Computed values

At the harmonic transition-state theory on RPBE//rev-vdW-DF2 level, the reaction SiF2I2* → SiFI2* + F* on Si-terminated tetragonal MoSi2(112) shows a log10 of the backward rate constant in site⁻¹ s⁻¹ at 300 °C and unit coverages of -6.5 and a log₁₀ of the surface reaction probability per collision from the gas phase at 300 °C of -16.4. According to harmonic transition-state theory on RPBE//rev-vdW-DF2, the conversion of one adsorbed Si2H6 to 2 adsorbed SiH3 species on the molybdenum (110) surface precovered by N(CH3)2 at an areal density of 2.7 per nm² (lateral cell area: 1.12 nm²) (remark: only an estimate, as no saddle converged; may be too fast, as any rise to the separated fragments isn't counted; a reactant or product has no intact minimum) has a log10 of the backward rate constant in site⁻¹ s⁻¹ at 300 °C and unit coverages of -17.2. At the harmonic transition-state theory on rev-vdW-DF2 level, the reaction Al(C2H5)(acac)* → Al(acac)* + C2H5* on Al/Co-terminated CoAl(110) (acac: acetylacetonate) (remark: this method missed its lab check on barriers) shows a log10 of the backward rate constant in site⁻¹ s⁻¹ at 300 °C and unit coverages of 8.0. At the harmonic transition-state theory on r²SCAN+rVV10//rev-vdW-DF2 level, Mo(NH3)(OH)* dissociation to Mo(NH2)(OH)* and H* on the Mo/N termination of β-Mo2N(001) (remark: the same calculation in rev-vdW-DF2 missed its lab check on barriers; the program warned about an electronic state) shows a log10 of the backward rate constant in site⁻¹ s⁻¹ at 300 °C and unit coverages of -3.3.